Computed values

When Ag2AlAsS4 in P1 is calculated with DFT-r2SCAN (remark: signs depend on the cell's orientation), the ionic Pockels coefficient r22 is 5.46 pm/V, the ionic Pockels coefficient r52 is -3.18 pm/V, the ionic Pockels coefficient r63 is -3.07 pm/V, the ionic Pockels coefficient r41 is -2.16 pm/V, the ionic Pockels coefficient r62 is 3.51 pm/V and the ionic Pockels coefficient r23 is -3.39 pm/V.
When Ba4OBr6 in P6_3mc is calculated with r²SCAN and r²SCAN+rVV10 (remark: signs depend on the cell's orientation), the ionic Pockels coefficient r13 is -0.55 pm/V, the ionic Pockels coefficient r51 is -0.39 pm/V and the ionic Pockels coefficient r33 is -0.06 pm/V.
When CaYAl3O7 in P21 is calculated with DFT-r2SCAN (remark: signs depend on the cell's orientation), the ionic Pockels coefficient r63 is -0.64 pm/V, the ionic Pockels coefficient r32 is -0.67 pm/V, the ionic Pockels coefficient r52 is -0.44 pm/V, the ionic Pockels coefficient r22 is -0.25 pm/V, the ionic Pockels coefficient r41 is -0.07 pm/V and the ionic Pockels coefficient r43 is 0.15 pm/V.
We ran DFT-r2SCAN on CuMg2GaSe4 in I-42m (remark: signs depend on the cell's orientation) and found that its ionic Pockels coefficient r63 is 0.92 pm/V and its ionic Pockels coefficient r41 is -0.19 pm/V.
We ran DFT-r2SCAN on CuZn3InS5 in P1 (remark: signs depend on the cell's orientation) and found that its ionic Pockels coefficient r11 is -0.78 pm/V, its ionic Pockels coefficient r21 is 0.61 pm/V, its ionic Pockels coefficient r31 is 0.56 pm/V, its ionic Pockels coefficient r42 is 0.00 pm/V, its ionic Pockels coefficient r53 is 0.54 pm/V and its ionic Pockels coefficient r23 is -0.05 pm/V.
When GeF2 in P212121 is calculated with r²SCAN and r²SCAN+rVV10 (remark: signs depend on the cell's orientation), the ionic Pockels coefficient r63 is 6.54 pm/V, the ionic Pockels coefficient r52 is 2.95 pm/V and the ionic Pockels coefficient r41 is 2.15 pm/V.
We ran r²SCAN and r²SCAN+rVV10 on Cd3Te2Se in Cc (remark: signs depend on the cell's orientation) and found that its ionic Pockels coefficient r33 is 0.79 pm/V, its ionic Pockels coefficient r21 is 0.56 pm/V, its ionic Pockels coefficient r11 is -0.60 pm/V, its ionic Pockels coefficient r62 is 0.56 pm/V, its ionic Pockels coefficient r42 is -0.40 pm/V and its ionic Pockels coefficient r23 is -0.37 pm/V.
We ran DFT-r2SCAN on Y2Cu2O2TeSe in P4mm (remark: signs depend on the cell's orientation) and found that its ionic Pockels coefficient r33 is 1.08 pm/V, its ionic Pockels coefficient r51 is 0.87 pm/V and its ionic Pockels coefficient r13 is 0.02 pm/V.
We ran r²SCAN and r²SCAN+rVV10 on Rb2Se2 in P-62m (remark: signs depend on the cell's orientation) and found that its ionic Pockels coefficient r11 is -0.25 pm/V.
When Rb2Se3 in Cmc2_1 is calculated with r²SCAN and r²SCAN+rVV10 (remark: signs depend on the cell's orientation), the ionic Pockels coefficient r33 is 3.73 pm/V, the ionic Pockels coefficient r51 is 3.49 pm/V, the ionic Pockels coefficient r13 is 3.76 pm/V, the ionic Pockels coefficient r42 is 1.07 pm/V and the ionic Pockels coefficient r23 is 0.29 pm/V.
When Ba3Pb2(BO3)3Cl in C2221 is calculated with DFT-r2SCAN (remark: signs depend on the cell's orientation), the ionic Pockels coefficient r52 is -0.66 pm/V, the ionic Pockels coefficient r41 is 0.76 pm/V and the ionic Pockels coefficient r63 is 0.10 pm/V.
When Au3P11 in Cm is calculated with DFT-r2SCAN (remark: signs depend on the cell's orientation), the ionic Pockels coefficient r33 is 0.60 pm/V, the ionic Pockels coefficient r42 is -0.01 pm/V, the ionic Pockels coefficient r11 is -0.01 pm/V, the ionic Pockels coefficient r23 is 0.62 pm/V, the ionic Pockels coefficient r13 is 0.61 pm/V and the ionic Pockels coefficient r62 is -0.17 pm/V.
We ran DFT-r2SCAN on BiZnO3 in R3 (remark: signs depend on the cell's orientation) and found that its ionic Pockels coefficient r51 is 2.51 pm/V, its ionic Pockels coefficient r41 is -3.64 pm/V, its ionic Pockels coefficient r11 is -1.71 pm/V, its ionic Pockels coefficient r33 is -3.71 pm/V, its ionic Pockels coefficient r22 is -0.02 pm/V and its ionic Pockels coefficient r13 is -1.25 pm/V.
We ran DFT-r2SCAN on Sr2P6O17 in P2_1 (remark: signs depend on the cell's orientation) and found that its ionic Pockels coefficient r22 is 1.40 pm/V, its ionic Pockels coefficient r32 is 0.52 pm/V, its ionic Pockels coefficient r61 is -0.16 pm/V, its ionic Pockels coefficient r63 is 0.12 pm/V, its ionic Pockels coefficient r41 is 0.09 pm/V and its ionic Pockels coefficient r12 is -0.05 pm/V.
We ran DFT-r2SCAN on YSnF7 in P2_1 (remark: signs depend on the cell's orientation) and found that its ionic Pockels coefficient r32 is 0.60 pm/V, its ionic Pockels coefficient r22 is 0.48 pm/V, its ionic Pockels coefficient r43 is 0.17 pm/V, its ionic Pockels coefficient r52 is 0.19 pm/V, its ionic Pockels coefficient r12 is 0.21 pm/V and its ionic Pockels coefficient r61 is 0.07 pm/V.
We ran DFT-r2SCAN on Ca2TiO(PO4)2 in Cc (remark: signs depend on the cell's orientation) and found that its ionic Pockels coefficient r33 is -20.3 pm/V, its ionic Pockels coefficient r13 is -11.3 pm/V, its ionic Pockels coefficient r53 is -10.2 pm/V, its ionic Pockels coefficient r11 is -9.24 pm/V, its ionic Pockels coefficient r31 is -9.61 pm/V and its ionic Pockels coefficient r51 is -7.34 pm/V.
When InSe3 in P1 is calculated with r²SCAN and r²SCAN+rVV10 (remark: signs depend on the cell's orientation), the ionic Pockels coefficient r11 is 7.33 pm/V, the ionic Pockels coefficient r22 is -0.46 pm/V, the ionic Pockels coefficient r33 is -3.89 pm/V, the ionic Pockels coefficient r62 is -1.38 pm/V, the ionic Pockels coefficient r42 is -3.29 pm/V and the ionic Pockels coefficient r43 is 2.41 pm/V.
When AgC4N3 in Ima2 is calculated with r²SCAN and r²SCAN+rVV10 (remark: signs depend on the cell's orientation), the ionic Pockels coefficient r23 is 4.36 pm/V, the ionic Pockels coefficient r33 is -2.97 pm/V, the ionic Pockels coefficient r13 is 1.96 pm/V, the ionic Pockels coefficient r42 is 2.70 pm/V and the ionic Pockels coefficient r51 is 0.44 pm/V.
We ran DFT-r2SCAN on La3ZnAlS7 in P6_3 (remark: signs depend on the cell's orientation) and found that its ionic Pockels coefficient r33 is 0.91 pm/V, its ionic Pockels coefficient r13 is -0.98 pm/V, its ionic Pockels coefficient r51 is 0.01 pm/V and its ionic Pockels coefficient r41 is -0.16 pm/V.
We ran r²SCAN and r²SCAN+rVV10 on ScInSe3 in Cmc2_1 (remark: signs depend on the cell's orientation) and found that its ionic Pockels coefficient r13 is 1.11 pm/V, its ionic Pockels coefficient r23 is 1.61 pm/V, its ionic Pockels coefficient r33 is 2.24 pm/V, its ionic Pockels coefficient r42 is 0.45 pm/V and its ionic Pockels coefficient r51 is -0.83 pm/V.
We ran DFT-r2SCAN on ordered Mg0.5Cd0.5S in Cm (remark: signs depend on the cell's orientation) and found that its ionic Pockels coefficient r11 is 0.56 pm/V, its ionic Pockels coefficient r42 is -0.50 pm/V, its ionic Pockels coefficient r23 is -0.45 pm/V, its ionic Pockels coefficient r31 is -0.17 pm/V, its ionic Pockels coefficient r53 is -0.16 pm/V and its ionic Pockels coefficient r62 is -0.22 pm/V.
We ran DFT-r2SCAN on AgGaGeO4 in I-4 (remark: signs depend on the cell's orientation) and found that its ionic Pockels coefficient r13 is 1.56 pm/V, its ionic Pockels coefficient r41 is 0.20 pm/V, its ionic Pockels coefficient r63 is 0.90 pm/V and its ionic Pockels coefficient r51 is 0.58 pm/V.
When AgAl5Se8 in P-42m is calculated with r²SCAN and r²SCAN+rVV10 (remark: signs depend on the cell's orientation), the ionic Pockels coefficient r63 is 0.39 pm/V and the ionic Pockels coefficient r41 is 0.24 pm/V.
When ordered RuSb0.5As1.5 in Pm is calculated with DFT-r2SCAN (remark: signs depend on the cell's orientation), the ionic Pockels coefficient r11 is -0.32 pm/V, the ionic Pockels coefficient r23 is -0.26 pm/V, the ionic Pockels coefficient r13 is -0.22 pm/V, the ionic Pockels coefficient r53 is 0.13 pm/V, the ionic Pockels coefficient r33 is -0.20 pm/V and the ionic Pockels coefficient r51 is -0.08 pm/V.
We ran DFT-r2SCAN on CaSnO2S in P4mm (remark: signs depend on the cell's orientation) and found that its ionic Pockels coefficient r33 is 1.74 pm/V, its ionic Pockels coefficient r13 is 0.43 pm/V and its ionic Pockels coefficient r51 is 0.55 pm/V.
We ran DFT-r2SCAN on Cu2CdSiSeS3 in Cm (remark: signs depend on the cell's orientation) and found that its ionic Pockels coefficient r51 is -0.78 pm/V, its ionic Pockels coefficient r13 is -0.39 pm/V, its ionic Pockels coefficient r42 is 1.08 pm/V, its ionic Pockels coefficient r23 is 0.56 pm/V, its ionic Pockels coefficient r11 is -0.12 pm/V and its ionic Pockels coefficient r33 is 0.21 pm/V.
We ran DFT-r2SCAN on K3Cu(CN)4 in R3c (remark: signs depend on the cell's orientation) and found that its ionic Pockels coefficient r33 is 0.86 pm/V, its ionic Pockels coefficient r13 is -0.71 pm/V, its ionic Pockels coefficient r22 is 1.00 pm/V and its ionic Pockels coefficient r51 is 0.58 pm/V.
When SrSe3 in P-421m is calculated with r²SCAN and r²SCAN+rVV10 (remark: signs depend on the cell's orientation), the ionic Pockels coefficient r63 is 1.17 pm/V and the ionic Pockels coefficient r41 is -0.03 pm/V.
We ran DFT-r2SCAN on MgZrWO6 in P4_2nm (remark: signs depend on the cell's orientation) and found that its ionic Pockels coefficient r33 is -7.55 pm/V, its ionic Pockels coefficient r51 is 2.13 pm/V and its ionic Pockels coefficient r13 is 1.94 pm/V.
When BOF in Cm is calculated with r²SCAN and r²SCAN+rVV10 (remark: signs depend on the cell's orientation), the ionic Pockels coefficient r42 is 0.65 pm/V, the ionic Pockels coefficient r62 is 0.66 pm/V, the ionic Pockels coefficient r31 is -0.13 pm/V, the ionic Pockels coefficient r21 is -0.03 pm/V, the ionic Pockels coefficient r23 is -0.13 pm/V and the ionic Pockels coefficient r53 is -0.04 pm/V.
When Ti2Sn3O10 in Cmm2 is calculated with DFT-r2SCAN (remark: signs depend on the cell's orientation), the ionic Pockels coefficient r42 is 4.92 pm/V, the ionic Pockels coefficient r51 is -1.04 pm/V, the ionic Pockels coefficient r23 is -0.94 pm/V, the ionic Pockels coefficient r13 is 0.34 pm/V and the ionic Pockels coefficient r33 is -0.31 pm/V.
When Ti3TeO8 in P1 is calculated with DFT-r2SCAN (remark: signs depend on the cell's orientation), the ionic Pockels coefficient r22 is 2.52 pm/V, the ionic Pockels coefficient r42 is -1.56 pm/V, the ionic Pockels coefficient r31 is -1.34 pm/V, the ionic Pockels coefficient r11 is -2.00 pm/V, the ionic Pockels coefficient r41 is -1.77 pm/V and the ionic Pockels coefficient r51 is 1.28 pm/V.